Computed values

We ran HSEsol on the CuHf2Ge(010) surface (P21/m) (11.2 Å thick layer) and found that its calculated energy band gap is 0.00 eV.

When MgCa5S6 (C2/m) is calculated with SG4 (remark: doubtful: it includes the strain energy of another functional's geometry), the heat of formation is -1.97 eV/atom.

When the GaIn4P5(100) surface (I-4m2) (4.1 Å thick layer) is calculated with HSE06, the E_vac − E_CBM is 3.59 eV.

We ran mBJ on a neutral Al vacancy (V_Al) (site 2 of 3) in Al5GaP6 (R3) (48-atom simulation cell) and found that its net spin magnetisation per cell is 3 μ_B and its largest on-site spin moment is 0.315 μ_B.